With PBE, we obtain for MoO2Se (space group P4/mmm, tetragonal) (pressurized to 5 GPa) a lattice constant a of 3.750 Å, a lattice constant c of 5.025 Å, a density of 4.864 g/cm³, a mean distance to the nearest neighbour of 2.034 Å, a shortest distance from Se to its first shell of neighbours of 2.512 Å and a longest distance from Se to its first shell of neighbours of 2.512 Å.

With PBEsol, we obtain for MoSi2C3 (space group P3m1, trigonal) a lattice constant a of 3.087 Å, a lattice constant c of 16.16 Å, a density of 4.683 g/cm³ and a mean distance to the nearest neighbour of 1.911 Å.